First-principles data

- loss of one Cl atom from adsorbed MoOCl3 to the surface, forming MoOCl2* and Cl*, on Si-terminated Mo3Si(110): harmonic transition-state theory on RPBE//rev-vdW-DF2 log10 of the rate constant of the forward reaction in s⁻¹ at 200 °C 13.0, log10 of the rate constant of the forward reaction in s⁻¹ at 300 °C 13.1, log10 of the rate constant of the forward reaction in s⁻¹ at 400 °C 13.1, log10 k_b (s⁻¹ per site, unit coverages) at 300 °C 8.0, log10 of the reaction probability per incident gas molecule at 300 °C 0.0
- loss of one I atom from adsorbed Al(C2H5)I2 to the surface, forming Al(C2H5)I* and I*, on Al-terminated Al3Ti(110): harmonic transition-state theory on rev-vdW-DF2 (remark: this method missed its lab check on barriers) log10 of the rate constant of the forward reaction in s⁻¹ at 200 °C 11.8, log10 of the rate constant of the forward reaction in s⁻¹ at 300 °C 11.9, log10 of the rate constant of the forward reaction in s⁻¹ at 400 °C 12.0, log10 k_b (s⁻¹ per site, unit coverages) at 300 °C 11.9, log10 of the reaction probability per incident gas molecule at 300 °C 0.0